[DFT (PBEsol)] Li2KF3 [Immm, orthorhombic], -0.8% biaxial strain in the (010) plane (remark: without LO-TO splitting): maximum zone-center phonon frequency (no LO-TO splitting) = 485 cm-1
[DFT (PBEsol)] Al5Ag4Ni [P4/mmm, tetragonal]: cell volume per atom = 15.2 Å³/atom